MACE-MPA-0 (machine-learned potential) run on Mg3Cd3HfO8 (C2/m) finished: cell volume per atom = 12.8 Å³/atom